Simulation summary

ScY4Te5 (#87) was studied in r2SCAN+rVV10, where its ε″ (interband, 3 eV) equals 3.0 and its ε″ (interband, 5 eV) equals 8.9.